Calculated properties

A tantalum substitutional on zirconium neighboring a chlorine substitutional on oxygen in monoclinic zirconium oxide in P2_1/c, no. 14 (charge +1, spin 1/2, on the O site with 3 Zr at a mean 2.09 Å, about C1 symmetry, nucleus: Ta with 6 O at 2.03 to 2.20 Å and 1 Cl at 2.37 Å, part of the defect and with the most spin) was studied in PBEsol on HSE06 geometries (remark: transition-metal guests' couplings missed their lab check; much of the isotropic part may be the PAW potential's error; the PAW potential made test molecules' isotropic parts too large; the orbital term is left out, and may be large; the isotropic part lacks core polarization), where its A_iso(¹⁸¹Ta) equals -226 MHz.